Computed values

- bare hexagonal La2O3(0001), surface O atom (bonded to 6 La; 2.1 Å below the surface's top heavy atom; one of 9 alike): PBEsol ΔSCF on r2SCAN+rVV10 geometries (remark: its lab check passed, but had no case like this; the substrate's O line converged slowly; a little less sure, as it converged slowly) binding energy offset of the oxygen 1s photoemission peak from the substrate's own peak -0.25 eV
- Al2O3 on Al0.25Ga0.75N(0001), O atom (bonded to 2 Al at 1.71 to 1.72 Å with an angle of 141°; 5.7 Å from the defect's centre; 1.5 Å into the amorphous Al2O3 from the interface at the N face (000-1) of Al0.25Ga0.75N) at an O vacancy (charge 0; 2.9 Å into the amorphous Al2O3 from the interface at the N face (000-1) of Al0.25Ga0.75N) in a stack: r2SCAN ΔSCF on HSE06 geometries (remark: atoms' shifts narrowly missed their lab check; one small model of the interface; the glass has partly ordered) oxygen 1s binding energy minus its average over the interior of the amorphous Al2O3 lacking the defect -1.33 eV
- a-Al2O3-coated a-InGa3Zn2O8, O atom (bonded to 1 H at 0.98 Å, 1 Ga at 1.99 Å, 1 Zn at 2.17 Å and 1 In at 2.44 Å; bonded to the added H; 4.0 Å into the amorphous InGa3Zn2O8 from the interface) at Hf on Ga's site with added H (charge +2; 2.5 Å into the amorphous InGa3Zn2O8 from the interface) in a stack: r2SCAN ΔSCF on HSE06 geometries (remark: atoms' shifts narrowly missed their lab check; one small model of the interface; includes a wider rearrangement of the stack) defect-induced shift in the O 1s binding energy of the same atom 2.23 eV
- amorphous HfO2 between TaN(001) electrodes with 4.8 more O per nm², O atom (bonded to 4 Hf at 2.14 to 2.33 Å; 4.2 Å into the amorphous HfO2 from the electrode's outer plane) in a stack: PBEsol ΔSCF on r2SCAN geometries (remark: atoms' shifts narrowly missed their lab check; one small model of the interface; the stack has a lower, rebuilt form; the shift's zero is unsure by a few tenths of an eV) O 1s CLS vs. mean BE in a-HfO2 at 3–5.5 Å from the metal 0.16 eV, initial-state contribution to the O 1s core-level shift relative to the mean line in the amorphous HfO2 at 3 to 5.5 Å from the metal 0.12 eV, final-state (relaxation) component of the O 1s chemical shift referenced to the mean peak position in amorphous HfO2 at 3 to 5.5 Å from the metal 0.04 eV
- hydroxylated α-Al2O3(0001) surface with 15.3 bridging OH groups per nm², O atom (in C2F3O2; bonded to C; accepting an H bond from O) of the adsorbed product of the step OH* + CF3COOH → O2CCF3* + H2O, surface coverage 0.73 nm⁻²: HSE06 ΔSCF on r2SCAN+rVV10 geometries (remark: not checked against measurements; the product may have lower forms; less sure, as electrons probably drifted into a level that the hole pulls down) O 1s core-level shift with respect to C-bound O in gaseous CF3COOH -3.17 eV
- adsorbate-free Ge(100) with buckled Ge-Ge dimers in a p(2×2) arrangement, O atom (in ClMoO2; bonded to Mo) of the adsorbed product of the step MoO2Cl2 → MoO2Cl* + Cl*, surface coverage 0.78 nm⁻²: PBEsol ΔSCF on r2SCAN+rVV10 geometries (remark: not checked against measurements; the product may have lower forms; less sure, as electrons probably drifted into a level that the hole pulls down) O 1s core-level shift with respect to Mo-bound O in gaseous MoO2Cl2 -2.95 eV
- bare rutile SnO2(110), O atom (in ClMoO2; bonded to Mo, and to Sn of the surface) of the adsorbed product of the step MoO2Cl2 → MoO2Cl* + Cl*, coverage 0.78 per nm²: PBEsol ΔSCF on r2SCAN+rVV10 geometries (remark: not checked against measurements; the product may have lower forms; less sure, as electrons probably drifted into a level that the hole pulls down) O 1s core-level shift with respect to Mo-bound O in gaseous MoO2Cl2 -1.38 eV
- amorphous HfO2 on amorphous Al2O3, O atom (bonded to 1 Al at 1.74 Å and 2 Hf at 1.99 to 2.76 Å; 3.2 Å from the defect's centre; 1.3 Å into the amorphous Al2O3 from the interface) at an O vacancy (charge -2; 0.5 Å into the amorphous Al2O3 from the interface) in a stack: HSE06 ΔSCF (remark: atoms' shifts narrowly missed their lab check; one small model of the interface) defect-induced shift in the O 1s binding energy of the same atom -0.69 eV
- ZrO2 (amorphous) contacted on both sides by TiN(001), O atom (bonded to 4 Zr at 2.05 to 2.50 Å; 4.4 Å into the amorphous ZrO2 from the electrode's outer plane) in a stack: PBEsol ΔSCF on r2SCAN geometries (remark: atoms' shifts narrowly missed their lab check; one small model of the interface; the stack has a lower, rebuilt form; the shift's zero is unsure by a few tenths of an eV) O 1s CLS vs. mean BE in a-ZrO2 at 3–5.5 Å from the metal -0.31 eV, initial-state contribution to the O 1s core-level shift relative to the mean line in the amorphous ZrO2 at 3 to 5.5 Å from the metal -0.19 eV, final-state (relaxation) component of the O 1s chemical shift referenced to the mean peak position in amorphous ZrO2 at 3 to 5.5 Å from the metal -0.12 eV
- a-HfO2-coated a-SiO2, O atom (bonded to 1 Si at 1.64 Å and 2 Hf at 2.15 to 2.28 Å; 2.3 Å from the defect's centre; 1.2 Å into the amorphous HfO2 from the interface) at an O vacancy (charge +1; spin moment 1 μB; 2.7 Å into the amorphous HfO2 from the interface) in a stack: HSE06 ΔSCF (remark: atoms' shifts narrowly missed their lab check; one small model of the interface; the mean of any spin-split line; includes a wider rearrangement of the stack) defect-induced shift in the O 1s binding energy of the same atom 0.78 eV
- β-gallium oxide in C2/m, hydrogen interstitial defect neighboring a zinc-on-gallium substitution (H_i–Zn_Ga), charge 0, on the Ga site with 4 O at 1.84 to 1.87 Å, atom: O with 2 Ga at 1.81 to 1.88 Å and 1 Zn at 1.91 Å, 1.9 Å from the defect: PBEsol ΔSCF on r2SCAN geometries (remark: such values missed their lab check) O 1s XPS chemical shift vs. the equivalent site in the defect-free crystal -0.64 eV, O 1s XPS chemical shift vs. the mean of all oxygen sites in the defect-free crystal -0.53 eV
- amorphous oxide of In and Zn in the atomic ratio 1:3, O atom (neighbours Zn at 1.94 Å (which has 4 O), Zn at 1.98 Å (4 O), Zn at 1.99 Å (5 O), Zn at 2.15 Å (4 O); 3.55 Å from the defect) at an O vacancy (charge 0; the missing O was bonded to 4 Zn; nearest metals Zn at 1.5 Å, Zn at 1.9 Å, Zn at 2.2 Å, Zn at 2.3 Å and Zn at 3.3 Å): r2SCAN ΔSCF (remark: not checked against measurements; a learned potential made the glass; includes a lasting rearrangement of the glass) EB(O 1s) − ⟨EB(O 1s, defect-free film)⟩ -0.19 eV